First-principles data

When Ba₃SiO₅ (tribarium silicate) (I4/mcm) is calculated with r2SCAN meta-GGA, the ΔH_f is -3.16 eV/atom.